Calculated properties

Formula; Symmetry; Case; Method; Remark; Result
Cr1 In1 Pt2; P4/mmm, tetragonal; -2.4% biaxial strain in the (001) plane; r²SCAN; -; "lattice parameter a 4.025 Å; c lattice constant 3.929 Å; density 14.53 g/cm^3; ⟨dNN⟩ 2.812 Å; minimum distance from Cr to its nearest neighbors 2.812 Å; distance from Cr to its farthest first-shell neighbor 2.846 Å"
Mn5 Pt1; Cmmm, orthorhombic; +3.38% shear strain between [001] and [100]; GGA-PBEsol; -; "D(E) averaged from about 0.4 eV below to about 0.4 eV above EF 1.013 states/eV per atom; total energy per atom referenced to zero strain 9.373 meV atom⁻¹; τ_shear 7.593 GPa"
K2TeBr4I2; C2/m; -3% biaxial strain in the (010) plane; PET-MAD-S 1.6+D3(BJ) (machine-learned potential); -; volume per atom 35.1 Å^3/atom
ZrGe; Pnma; at 8 GPa; r²SCAN; -; D(E) averaged from about 0.2 eV below to about 0.2 eV above EF 0.211 states/eV per atom
Ba1 C6 Ta4; P4/mmm, tetragonal; +2% uniaxial strain along [110]; r²SCAN; -; average lateral strain -0.856 %
Fe1 Mn1 Ni9 Pt1; P4mm, tetragonal; -1.2% biaxial strain in the (001) plane; SevenNet-l3i5 (machine-learned potential); -; "total energy per atom referenced to zero strain 2.423 meV atom⁻¹; average of the two in-plane principal stresses (tension taken as positive) -2.906 GPa"
Fe3CoPtNi7; Pmmm; -; EAM (force field); -; volume per atom 11.3 Å^3/atom
neptunium(IV) bromide (NpBr4); I41/amd, tetragonal; -; GGA-PBEsol; doubtful; "D(E) averaged from about 0.2 eV below to about 0.2 eV above EF 1.504 states/eV per atom; DOS spin polarization near EF 100 %"
LaAsS; Pnma; -; GGA-PBEsol; -; volume per atom 23.0 Å^3/atom
Mg6 Se1 Te5; C2/m, monoclinic; +3.6% shear strain between [001] and [010]; HSE; -; calculated energy band gap 0.99 eV
Bi2 O9 Si3; P63/m, hexagonal; -; r²SCAN; -; electron effective mass 0.85 mₑ
Al4ZrGeS10; Amm2; -0.5% biaxial strain in the (100) plane; GGA-PBEsol; -; volume per atom 20.4 Å^3/atom
Ge2 In4 La3; C2/m, monoclinic; +3% biaxial strain in the (001) plane, other dimensions held; HSE; -; calculated energy band gap 0.00 eV
Al2 Ba1 Bi2 O7; R32, rhombohedral; -3% uniaxial strain along [0001]; r2SCAN-L; -; "total energy per atom referenced to zero strain 3.794 meV atom⁻¹; axial stress under uniaxial loading (tensile positive) -2.153 GPa"
CdHgZn2S4; Fmm2; -; N12; doubtful: it includes the strain energy of another functional's geometry; E − E(I-4 ordering) 10.81 meV atom⁻¹
As6 La1 Y5; C2/m, monoclinic; +2% biaxial strain in the (010) plane; PET-MAD-S 1.6 (machine-learned potential); -; "total energy per atom referenced to zero strain 9.326 meV atom⁻¹; average of the two in-plane principal stresses (tension taken as positive) 2.786 GPa"